Simulation summary

ReWS3Te (P3m1) | rev-vdW-DF2 | density of states within about 0.2 eV of the Fermi level: 0.434 states/eV per atom